DFT results

crystal, space group, system, functional, remark, result
ordered Mg0.5Zn0.5O, Pmc2_1, "Au interstitial defect (Au(i)), an ordered alloy", r2SCAN with HSE06 band edges, a lower state may be missing; an unsure finite-size correction, no-phonon line energy for electron trapping by the defect in charge state +2 3.38 eV; Franck–Condon relaxation energy on electron trapping by the +2 charge state 0.85 eV; FWHM at room temperature of the luminescence from electron capture by a centre of charge +2 0.54 eV
ordered Ga0.875Al0.125As, F-43m, "substitutional Fe impurity at the Al site (Fe(Al)), an ordered alloy", HSE06, this method missed its lab check on levels, no-phonon line energy for electron trapping by the defect in charge state 0 1.08 eV; Franck–Condon relaxation energy on electron trapping by the 0 charge state 0.08 eV; emission peak energy for radiative electron capture in charge state 0 1.01 eV; FWHM at room temperature of the luminescence from electron capture by a centre of charge 0 0.15 eV